DFT results

## otherwise clean GaSb(110), reaction Ga(C2H5)2* → GaC2H5* + H* + C2H4(g) (β-hydride elimination; the group's β H atom goes to a surface Ga atom that is three or more bonds from its site) at two bonded surface atoms (Ga-H and Sb-Ga(C2H5)2), 1.58 nm² cell
r2SCAN+rVV10 results
H-Ga bond length of the newly formed bond in the product: 1.98 angstrom